First-principles data

Bi on Ga's site in wurtzite GaN in P63mc (with the pure elements as reservoirs) was studied in r2SCAN with HSE06 band edges (remark: not checked against measurements), where its formation energy (EF = Eg/2) equals 4.70 eV and its favored charge state for the Fermi level at the gap center equals 1 e.